First-principles data

* InGaAl2N4 (C2/m): PBEsol volume 10 Å³/atom